Within optB88-vdW//r²SCAN+rVV10, (1,3-cyclohexadiene)(p-cymene)ruthenium adsorbed on a full inhibitor layer of (dimethylamino)trimethylsilane (bound by SiMe3(NMe2) + H* → SiC3H9* + C2H7N; 2.8 per nm²) on amorphous SiO2 with 4.1 OH per nm² (1.45 nm² cell) (remark: not checked against measurements; one patch of a glass that a learned potential made; the slab has a lower form) is found to have a molecular adsorption energy (negative if bound) of -0.99 eV.
Within optB88-vdW//r²SCAN+rVV10, isopropoxodimethylaluminium adsorbed on a full inhibitor layer of bis(dimethylamino)dimethylsilane (bound by SiMe2(NMe2)2 → SiC6H17N2* + ½ H2; 1.9 per nm²) on clean Ru(0001) (1.57 nm² cell) (remark: not checked against measurements) is found to have a molecular adsorption energy (negative if bound) of -1.27 eV.
Within optB88-vdW//r²SCAN+rVV10, MoOF4 adsorbed on β-Si3N4(0001) with 6.0 × 10¹⁴ cm⁻² OH and 6.0 × 10¹⁴ cm⁻² NH (1.50 nm² cell) (remark: not checked against measurements; includes a surface proton's move; the slab has a lower form) is found to have a molecular adsorption energy (negative if bound) of -1.17 eV.
Within rev-vdW-DF2//r²SCAN+rVV10, tetrakis(dimethylamido)hafnium adsorbed on a full inhibitor layer of aniline (bound by aniline → C6H6N* + ½ H2; 2.0 per nm²), less one molecule per cell, on bare W(110) (1.48 nm² cell) (remark: not checked against measurements) is found to have a molecular adsorption energy (negative if bound) of -2.03 eV.
MoO2Cl2 adsorbed on a full inhibitor layer of acetylacetone (enol) (bound by Hacac + OH* → C5H7O2* + H2O; 3.6 per nm²) on amorphous Al2O3 with 7.2 OH per nm² (1.11 nm² cell) was studied in r²SCAN+rVV10 (remark: not checked against measurements; one patch of a glass that a learned potential made; the slab has a lower form), where its molecular adsorption energy (negative if bound) equals -0.42 eV.
BCl3 adsorbed on amorphous HfO2 film surface with an areal OH density of 6.7/nm² (1.19 nm² cell) was studied in r²SCAN+rVV10 (remark: not checked against measurements; includes a surface proton's move; one patch of a glass that a learned potential made), where its molecular adsorption energy (negative if bound) equals -2.25 eV.
MoO2Cl2 adsorbed on a full inhibitor layer of methanethiol (bound by MeSH → CH3S* + ½ H2; 7.8 per nm²) on clean Mo(110) (1.54 nm² cell) was studied in optB88-vdW//r²SCAN+rVV10 (remark: not checked against measurements; the adsorbed precursor is ionized, so this holds only at about one per cell), where its molecular adsorption energy (negative if bound) equals -1.15 eV.
MoCl5 adsorbed on a full inhibitor layer of CF3COOH (bound by CF3COOH → C2O2F3* + ½ H2; 5.6 per nm²), less one molecule per cell, on TiN(100) (clean surface) (1.78 nm² cell) was studied in optB88-vdW//r²SCAN+rVV10 (remark: not checked against measurements), where its molecular adsorption energy (negative if bound) equals -0.62 eV.
Within r²SCAN+rVV10, tetrakis(dimethylamido)hafnium adsorbed on a full inhibitor layer of trichloro(propyl)silane (bound by Si(nPr)Cl3 → SiC3H7Cl2* + Cl*; 2.0 per nm²), less one molecule per cell, on clean Cu(111) (1.48 nm² cell) (remark: not checked against measurements) is found to have a molecular adsorption energy (negative if bound) of -1.25 eV.